Computed values

We ran DFT-r2SCAN on Cu₂NTa₃ (P4₁32) and found that its mean atomic volume is 13.5 Å³/atom.
When Ca₃Pt₄Zn₇ (C2/m) is calculated with DFT-r2SCAN, the bare intraband plasma frequency ħω_p is 4.00 eV, the lowest bare plasma energy over all polarisations is 3.24 eV, the lowest plasmon frequency is 11.91 eV, the −Re(ε)/Im(ε) at a wavelength of 633 nm is 0.96, the solar absorptance of an opaque sample is 31 % and the VLT (10 nm film) is 32 %.